Simulation summary

Crystal	System	Functional	Remark	Energy of the substitutional C above the most stable state of C there [eV]	Energy of the interstitial C above the most stable state of C there [eV]
C diffusion along the (11-21)[1-100] symmetric tilt grain boundary in hcp Ru	-	GGA-PBEsol	the same calculation in r2SCAN missed its lab check	1.37	0.00
C diffusion along the Σ5(210)[001] STGB in fcc Ir	-	GGA-PBEsol	the same calculation in r2SCAN missed its lab check	0.57	0.00
C diffusion along the coincidence interface of Mo(110) with Ti-terminated TiN(111)	matched at 14:13 surface cells, rotated by 0.8°, TiN strained by 0.2% and -2.7%	RPBE	the same calculation in r2SCAN missed its lab check; an idealized interface	2.67	0.00